First-principles data

Sr2Ag3In (space group Cm), at 3 GPa | rev-vdW-DF2 | density of states within about 0.2 eV of the Fermi level: 0.573 states/eV per atom